First-principles data

Formula & Symmetry & Case & Functional & Remark & ΔE$_f$ [eV] \\
\hline
Zn$_2$HfSnO$_6$ & R3 & neutral Hf vacancy (VHf), 40-site supercell, all Δμ = 0 relative to the elemental phases & PET-OMat-S+D3(BJ) (machine-learned potential) & - & 16.1 \\
hexagonal lithium peroxide & - & neutral Li vacancy (VLi) (site 2 of 2), 32-atom host supercell, O-rich regime & LDA & doubtful: it includes the strain energy of another functional's geometry & 0.3 \\
NbMo$_3$S$_8$ & Pmm2 & neutral Nb on the Mo site (NbMo) (site 2 of 3), 24-site supercell, all Δμ = 0 relative to the elemental phases & PBE & doubtful: it includes the strain energy of another functional's geometry & -0.5 \\
Ba2ZrTiO6 & Fm-3m & neutral Ba vacancy, 40-atom cell, from the pure elements & PET-OMat-S+D3(BJ) (machine-learned potential) & - & 8.6 \\
Mo$_2$SeTe$_3$ & P2$_1$/m & neutral Te vacancy (VTe) (site 3 of 3), 24-site supercell, all Δμ = 0 relative to the elemental phases & rev-vdW-DF2 & - & 2.1 \\
BaHfAl$_4$ & R3m & neutral Hf vacancy (VHf), in-plane strain: +1% biaxial, plane: (111), cell size: 24 atoms, μ$_i$ = μ$_i$(pure element) & MACE-MPA-0 (machine-learned potential) & - & 0.2 \\
SnGeO$_2$ & P4/nmm & neutral O vacancy (VO) (next to 4 Sn), 32-site supercell, all Δμ = 0 relative to the elemental phases & SevenNet-0 (machine-learned potential) & doubtful: it includes the strain energy of another functional's geometry & 3.0 \\
HfZr$_2$SiO$_8$ & I-4 & neutral O vacancy (VO) (4-fold site), 24-site supercell, all Δμ = 0 relative to the elemental phases & rSCAN & doubtful: it includes the strain energy of another functional's geometry & 6.4 \\
CsB$_3$C$_5$ & Amm2 & neutral B vacancy (VB) (next to 2 B and 1 C), 36-site supercell, all Δμ = 0 relative to the elemental phases & LDA & doubtful: it includes the strain energy of another functional's geometry & 2.5 \\
Cs$_2$SnBrI$_5$ & I4mm & neutral I on the Sn site (ISn), 36-site supercell, all Δμ = 0 relative to the elemental phases & r²SCAN+rVV10 & doubtful: it includes the strain energy of another functional's geometry & 3.4 \\
HfZr2CN2 & P3m1 & neutral C vacancy, 24-atom cell, from the pure elements & PET-OMAD-S (machine-learned potential) & - & 1.9 \\
Sn$_3$Si$_5$ & P1 & neutral Si on the Sn site (SiSn) (next to 2 Si and 2 Sn), 32-atom host supercell, Si-rich regime & PET-OMat-S (machine-learned potential) & - & 0.1 \\